Within DFT-PBE, Ge3Sn3N8 (space group Imm2) is found to have a formation energy from the elements of 0.22 eV per atom.

NbRh3 (space group Pm-3m) was studied in RPBE, where its electronic DOS in a window of about ±0.2 eV centered on the Fermi energy equals 0.625 states/eV per atom and its Fermi velocity averaged over the Fermi surface equals 4.911 10⁵ m/s.